Formula; Space group; System; Theory; Summed spin population Σρ(Cl) [electrons]; Summed spin population Σρ(O) [electrons]; Summed spin population Σρ(Zr) [electrons]
monoclinic ZrO2; P21/c, monoclinic; V_O–Cl_O complex, net charge 0, electron spin 1/2, host O sites with 3 bonds to Zr averaging 2.09 Å and 3 averaging 2.09 Å, symmetry close to C1; HSE06; 0.03; 0.26; 0.71